Simulation summary

- GeBr4 adsorbed on bare Cu(111), coverage 1.14 per nm², reacted: split into GeBr2 (on Cu) and 2 × Br (on Cu), 2 Br-Ge bonds opened: rev-vdW-DF2 shortest bond length between an Ge atom of the adsorbate and an Cu atom of the surface 2.43 Å